Simulation summary

Task: estimate the r2SCAN+rVV10 result for the etch step (*CH2)(*O)2SiF + CH3F(g) → (*CH2)(*O)SiF2 + *OCH3 (CH3F breaking the Si-O back bond; CH2 in place of one of the site's O neighbours) on OH-terminated SiO₂(101) (α-cristobalite, single silanols, 4.9 OH nm⁻²) (supercell cross-section 1.63 nm²).
Answer: dipole change Δμ per cell along the outward surface normal (adsorbed-product state minus starting surface) 0.07 e Å

Q: What does r2SCAN+rVV10 give for the etch step (*Ge)(*Si)GeF2 + HF(g) → (*Ge)GeF3 + *SiH (HF breaking the Ge-Si back bond; once the site has reacted with 1 HF) on H-terminated Si₀.₅Ge₀.₅(100)-(2×1) with one H per dimer atom (at the Ge that loses its 2.39 Å bond, starting from F at 1.75 and 1.77 Å, Si at 2.39 Å and Ge at 2.43 Å, 1.22 nm² surface cell) (remark: one random arrangement of the alloy)?
A: The μ⊥(TS) − μ⊥(initial surface) per cell, positive toward the vacuum is -0.13 e Å, the TS Hirshfeld charge (reacting Si atom) is -0.02 e, the TS Hirshfeld charge (reacting Ge atom) is 0.42 e, the TS Hirshfeld charge (reacting F atom) is -0.14 e, the TS Hirshfeld charge (reacting H atom) is 0.04 e and the dipole change Δμ per cell along the outward surface normal (adsorbed-product state minus starting surface) is -0.13 e Å.

Q: What does r2SCAN+rVV10 give for the reaction AlCl2* → AlCl* + Cl* (decomposition of an adsorbed fragment; the group's Cl moves to a surface Si atom that is three or more bonds from its site) at neighbouring atoms of two dimers in one row (Si-AlCl2 and Si-Cl) on otherwise clean Si(001)-2×1 (2.36 nm² cell) (remark: the surface rearranged as it relaxed)?
A: The change in the slab's outward dipole per supercell on going from the initial surface to the saddle point is 0.22 e Å, the net Hirshfeld charge on the reacting Al centre at the saddle point is 0.30 e, the net Hirshfeld charge on the reacting Cl centre at the saddle point is -0.06 e and the change in the outward cell dipole on forming the adsorbed products, relative to the surface before the step is 0.23 e Å.